DFT results

Fe3Au2 in P4/mmm; LDA; calculated bandgap energy 0.00 eV
MnBr2Cl in Ama2; r2SCAN+rVV10; calculated bandgap energy 0.00 eV
La3NbO7 in Cmcm, +2.4% uniaxial strain along [010], other dimensions held; WC; calculated bandgap energy 3.04 eV; vs expt.: unstrained La3NbO7 (phase not stated): band gap = 3.9 eV (powder)
Ta2MoO8 in Cmm2, under 15 GPa; HSE06@PBE; calculated bandgap energy 3.14 eV